Computed values

r2SCAN run on Ta7Cr6 in R-3m, (10-11) surface, 12.6 Å film finished: mean NN distance = 2.520 Å, geometric slab thickness excluding atomic radii = 11.73 Å, shortest interatomic distance d_min = 1.907 Å
r2SCAN run on Pt2PdCu3 in P4/mmm, (110) surface, 5.8 Å film finished: mean NN distance = 2.591 Å, geometric slab thickness excluding atomic radii = 4.014 Å, shortest interatomic distance d_min = 2.573 Å
r2SCAN run on HfNi4P2 in P42/mnm, (0 0 1) surface plane, 5.3-Å-thick slab finished: mean NN distance = 2.266 Å, geometric slab thickness excluding atomic radii = 3.745 Å, shortest interatomic distance d_min = 2.183 Å
PBEsol run on PbSnS2, (10-10) film, about 8 Å thick ({211} on the underlying cubic axes), with Zn for the outermost Pb finished: mean NN distance = 2.568 Å, separation of the outermost nuclei along the surface normal = 7.231 Å, separation between a replacement atom and the closest atom in the rest of the thin film = 2.231 Å
r2SCAN run on Ta2Nb5 in I4/mmm, (1 1 0) surface plane, 9.3-Å-thick slab finished: mean NN distance = 2.754 Å, geometric slab thickness excluding atomic radii = 6.886 Å, shortest interatomic distance d_min = 2.738 Å
r2SCAN run on Ta2W in I4/mmm, (0 0 1) surface plane, 9.8-Å-thick slab finished: mean NN distance = 2.728 Å, geometric slab thickness excluding atomic radii = 7.840 Å, shortest interatomic distance d_min = 2.699 Å
PBEsol run on FeIrB, (100) film, thickness ≈ 8 Å, indices referred to the ordered cell, Mn substituted for the outermost Fe finished: mean NN distance = 2.073 Å, separation of the outermost nuclei along the surface normal = 7.300 Å, separation between a replacement atom and the closest atom in the rest of the thin film = 2.260 Å
r2SCAN run on Ba4SrAu5 in P4/mmm, (110) surface, 8.3 Å film finished: mean NN distance = 3.319 Å, geometric slab thickness excluding atomic radii = 5.699 Å, shortest interatomic distance d_min = 3.141 Å
PBEsol run on Ti2CrCo in Fm-3m, (1 1 0) surface plane, 4.2-Å-thick slab finished: mean NN distance = 2.403 Å, geometric slab thickness excluding atomic radii = 2.203 Å, shortest interatomic distance d_min = 2.362 Å
r2SCAN run on Au4Si in C2221, (0 0 1) surface plane, 11.7-Å-thick slab finished: mean NN distance = 2.470 Å, geometric slab thickness excluding atomic radii = 9.230 Å, shortest interatomic distance d_min = 2.424 Å
HSE06 run on Mg2CdTe3 in Cc, (0 1 0) surface plane, 6.8-Å-thick slab finished: mean NN distance = 2.750 Å, geometric slab thickness excluding atomic radii = 4.876 Å, shortest interatomic distance d_min = 2.727 Å
HSE06 run on MgCd2O3 in Cc, (0 1 0) surface plane, 10.4-Å-thick slab finished: mean NN distance = 2.001 Å, geometric slab thickness excluding atomic radii = 8.842 Å, shortest interatomic distance d_min = 1.871 Å
HSE06+D3 run on beta-copper monoiodide in P-3m1, sheet, 1 layer thick finished: mean NN distance = 2.625 Å, separation of the outermost nuclei along the surface normal = 3.759 Å, length of lattice vector a = 4.186 Å
PBEsol run on IrBiO4, (001) film, thickness ≈ 7 Å, indices referred to the ordered cell, Sb substituted for the outermost Bi finished: mean NN distance = 1.960 Å, separation of the outermost nuclei along the surface normal = 6.318 Å, separation between a replacement atom and the closest atom in the rest of the thin film = 2.078 Å
r2SCAN run on TiNiZnIn in F-43m, (1 1 0) surface plane, 6.6-Å-thick slab finished: mean NN distance = 2.605 Å, geometric slab thickness excluding atomic radii = 5.212 Å, shortest interatomic distance d_min = 2.493 Å
PBEsol run on Hf6Fe5Ni in Immm, (0 0 1) surface plane, 6.6-Å-thick slab finished: mean NN distance = 2.617 Å, geometric slab thickness excluding atomic radii = 4.471 Å, shortest interatomic distance d_min = 2.542 Å
PBEsol run on U2Ir2Sn in P4/mbm, (1 0 0) surface plane, 11.4-Å-thick slab finished: mean NN distance = 2.754 Å, geometric slab thickness excluding atomic radii = 9.773 Å, shortest interatomic distance d_min = 2.706 Å
PBEsol run on HfVO4, (001) film, approximately 10 Å in thickness, {110}-oriented in the parent tetragonal frame, sulfur in place of the outermost oxygen finished: mean NN distance = 1.989 Å, separation of the outermost nuclei along the surface normal = 10.82 Å, separation between a replacement atom and the closest atom in the rest of the thin film = 2.480 Å
r2SCAN run on Pb5Se2Te3 in I4/mmm, (100) surface, 6.7 Å film finished: mean NN distance = 3.004 Å, geometric slab thickness excluding atomic radii = 4.575 Å, shortest interatomic distance d_min = 2.793 Å
r2SCAN run on Ru4Pt in P63/mmc, (10-10) surface plane, 9.4-Å-thick slab finished: mean NN distance = 2.601 Å, geometric slab thickness excluding atomic radii = 7.573 Å, shortest interatomic distance d_min = 2.543 Å
r2SCAN run on Ta4InSe4S4 in F-43m, (001) surface, 10.4 Å film finished: mean NN distance = 2.459 Å, geometric slab thickness excluding atomic radii = 8.446 Å, shortest interatomic distance d_min = 2.326 Å
HSE06 run on Pb4SnSSe4 in R3m, (11-20) surface, 8.5 Å film finished: mean NN distance = 2.788 Å, geometric slab thickness excluding atomic radii = 6.740 Å, shortest interatomic distance d_min = 2.631 Å
r2SCAN run on Nb3SiN in Cmcm, (1 1 0) surface plane, 12.5-Å-thick slab finished: mean NN distance = 2.211 Å, geometric slab thickness excluding atomic radii = 11.59 Å, shortest interatomic distance d_min = 2.040 Å
r2SCAN run on CaScB4 in P6/mmm, (11-20) surface plane, 6.3-Å-thick slab finished: mean NN distance = 1.941 Å, geometric slab thickness excluding atomic radii = 5.415 Å, shortest interatomic distance d_min = 1.562 Å
PBEsol run on InTe in I4/mcm, (101) surface, 5.4 Å film finished: mean NN distance = 2.883 Å, geometric slab thickness excluding atomic radii = 3.513 Å, shortest interatomic distance d_min = 2.795 Å
r2SCAN run on VNiGa2 in P4/mmm, (1 1 0) surface plane, 7.7-Å-thick slab finished: mean NN distance = 2.468 Å, geometric slab thickness excluding atomic radii = 6.066 Å, shortest interatomic distance d_min = 2.410 Å
r2SCAN run on Pd3Zn2Al2 in R-3m, (0001) surface plane, 13.6-Å-thick slab finished: mean NN distance = 2.528 Å, geometric slab thickness excluding atomic radii = 11.91 Å, shortest interatomic distance d_min = 2.483 Å
HSE06 run on ordered Cd0.4Zn0.6Se in R3m, (11-20) surface plane, 8.2-Å-thick slab finished: mean NN distance = 2.459 Å, geometric slab thickness excluding atomic radii = 6.952 Å, shortest interatomic distance d_min = 2.397 Å
r2SCAN run on Ta5Mo3 in C2/m, (0 1 0) surface plane, 8.0-Å-thick slab finished: mean NN distance = 2.637 Å, geometric slab thickness excluding atomic radii = 6.223 Å, shortest interatomic distance d_min = 2.449 Å
r2SCAN run on Mg3ZnIn2 in P4/mmm, (110) surface, 8.9 Å film finished: mean NN distance = 2.958 Å, geometric slab thickness excluding atomic radii = 7.213 Å, shortest interatomic distance d_min = 2.737 Å
r2SCAN run on Sr4IrAu in P4/mmm, (1 0 1) surface plane, 12.7-Å-thick slab finished: mean NN distance = 3.102 Å, geometric slab thickness excluding atomic radii = 11.17 Å, shortest interatomic distance d_min = 2.973 Å
PBEsol run on ordered Cd0.75Zn0.25S0.75Te0.25 in R3m, (11-20) surface plane, 12.4-Å-thick slab finished: mean NN distance = 2.421 Å, geometric slab thickness excluding atomic radii = 12.51 Å, shortest interatomic distance d_min = 2.256 Å